* NbMo3Se8 (space group Pmm2, #25), +1.5% uniaxial strain along [001]: GFN1-xTB (tight binding) (remark: doubtful: it relaxed to a cell whose proportions differ from the given one's by over 8%) volume 19.4 Å³ per atom